Computed values

When a molybdenum interstitial defect (Mo(i)) in ordered Ga0.25Al0.75P in #215 (ordered alloy) is calculated with DD-RSH-CAM (remark: a lower state may be missing; a further charge may be stable; a charge may not be stable; this method missed its lab check), the upper limit of the stable charge-state range is 3 e.
When the activated complex for oxygen diffusion into the (110) face of RuAl terminated by aluminum and ruthenium (1.3 O atoms per nm², between the lowest-energy surface and subsurface (depth ≤ 2.15 Å) sites) is calculated with rev-vdW-DF2, the O local-mode frequency, lower of two normal to the migration path, host frozen is 326 cm-1 and the larger of the two oxygen normal-mode frequencies transverse to the reaction path with the host immobilized is 545 cm-1.
When the ligand transfer F* + SnCl4 → Cl* + SnFCl3, which hands Cl to a top La atom (originally bonded to 9 F) on LaF3(0001) (1.33 nm² cell) is calculated with RPBE//r²SCAN+rVV10 (remark: r2SCAN+rVV10 missed its lab check on barriers; a lower path may exist), the activation barrier relative to the adsorbed state is 1.31 eV, the transition-state energy vs. reactants at infinite separation is 1.53 eV, the reverse barrier from the adsorbed products is 0.91 eV and the overall activation energy with desorption included, taken as the largest climb from any state to a later one is 1.53 eV.
We ran r²SCAN on cleavage fracture on a (10-10) plane decorated with Mo_Ta substitutional defects in TaN in #187 (WC-type structure, 2.95 Mo per nm² or 1 per 4 primitive surface cells, neutral cell, cleaved between planes 1.70 Å apart, N-terminated on one side and Ta-terminated on the other) (remark: not checked against measurements; r2SCAN probably overstates the clean faces' magnetism; the clean faces are a reconstruction, which may need heat to form) and found that its segregation energy per Mo atom from the bulk to the relaxed fracture surface (negative for an embrittler) is -0.02 eV, its change in relaxed work of separation ΔW_sep/W_sep,0 relative to the pure crystal is -0.2 % and its relaxed cleavage energy (sum over both faces) is 4.16 J/m^2.